crystal, symmetry, theory, formation energy [eV per atom]
Ni₃Al₄, Ia3̄d, r2SCAN, -0.65
Fr2KAl3F12, R-3m, r2SCAN, -3.65
InCrSbF₆, P1, r2SCAN+U+rVV10, -2.35
ScPuF₆, Fm3̄m, r2SCAN+U, -4.15
Sc4MgHf, P4/mmm, r2SCAN, 0.04
ScPd₆Pb, P4/mmm, r2SCAN, -0.60
Ta3NbW, C2/m, r2SCAN, -0.04
MnNi₁₂Ge₃, P4/mmm, r2SCAN, -0.22
Na₂Zr₄(AsO₄)₃(PO₄)₃, R32, r2SCAN, -2.60
Zr₆GaSn₂, P6̄2m, r2SCAN, -0.57
Cs₂CdVBr₆, Fm3̄m, r2SCAN+U+rVV10, -1.51
Ba2Sr5Bi3O2, I4/mmm, r2SCAN+rVV10, -1.77
ZrSnSe₃S, Pmn2₁, r2SCAN+rVV10, -0.99
Nb₃Fe₈Rh, P3m1, r2SCAN, -0.04
BaRh₃In₂, P6/mmm, r2SCAN, -0.43
Pt₁₂Zn₃Ga, P4/mmm, r2SCAN, -0.39